Calculated properties

## SrCaNi<sub>2</sub>Ag<sub>2</sub>Si<sub>4</sub> in C222, #21
r²SCAN results
density: 5.399 g/cc
⟨d<sub>NN</sub>⟩: 2.586 Å
a-axis lattice constant: 5.943 Å
b-axis lattice constant: 9.937 Å
c lattice constant: 5.971 Å
avg. distance from Ca to its 16 NNs: 3.230 Å